Simulation summary

crystal  space group  theory  E(VB) − E(VB−1) [eV]
monoclinic Ca2YAgTe4  P2/m  r2SCAN+rVV10  0.27